Formula  Symmetry  System  Functional  Remark  Isotropic ¹H HFCC a_iso [MHz]  ¹H anisotropic hyperfine constant b (A∥ = a + 2b) [MHz]  Voronoi spin population of the atom [electrons]
cubic Y2O3  Ia-3  complex formed by a substitutional germanium impurity at the yttrium site and a hydrogen interstitial, charge -1, spin 1/2, on the Y site with 6 O at a mean 2.28 Å, about C1 symmetry, nucleus: H with 1 O at 0.99 Å and 2 Y at 2.65 to 2.75 Å, part of the defect, 2.24 Å from the atom with the most spin  PBEsol on HSE06 geometries  this charge is never the stable one  7.24  14.4  0.132